Compound, Space group, Method, Result
AgMnO2, C2/m, r2SCAN+U and HSE06, electronic permittivity 5.83; ionic permittivity 4.03; refractive index 2.42; birefringence 0.357; reflectance below the gap 0.172; electronic polarisability 7.43 Å³ per formula unit
La2CoGaO6, R-3, r2SCAN+U, vibrational free energy (50 K) 61 meV/atom; vibrational free energy (100 K) 60 meV/atom; vibrational free energy (200 K) 50 meV/atom; vibrational free energy (298 K) 32 meV/atom; vibrational free energy (600 K) -58 meV/atom; vibrational free energy (1000 K) -235 meV/atom